{"formula": "tetragonal Sc4Fe4Ge7", "sg": "I4/mmm", "xc": "DFT (r2SCAN)", "volume [Å³/atom]": 15.7}
{"formula": "orthorhombic GaSbO4", "sg": "Cmmm", "xc": "the RPA on formation and cohesion (on r2SCAN's orbitals)", "atomisation energy per atom within the random phase approximation (RPA) [eV/atom]": 4.37, "E_f (RPA) [eV/atom]": -1.82}
{"formula": "Mn5Si3-type Zr5Si3(10-12) surface", "sg": "P6_3/mcm", "xc": "DFT (r2SCAN)", "surface energy [J/m^2]": 1.88}
{"formula": "Heusler Cu2MnSn(331) surface", "xc": "DFT (r2SCAN)", "surface energy [J/m^2]": 1.04}
{"formula": "orthorhombic Zr2Ni3Ga5", "sg": "Cmc2_1", "xc": "DFT (r2SCAN)", "E_form [eV/atom]": -0.58}
{"formula": "hexagonal RbMgI3(20-21) surface", "sg": "P6_3/mmc", "xc": "r2SCAN+rVV10", "surface energy [J/m^2]": 0.18}
{"formula": "cubic KMgBO3", "sg": "P2_13", "xc": "hybrid DFT (HSE06)", "theoretical minimum direct energy gap [eV]": 6.37}
{"formula": "PrFeCo4", "sg": "P-6m2", "case": "(11-21) surface", "xc": "DFT (r2SCAN)", "surface energy [J/m^2]": 1.87}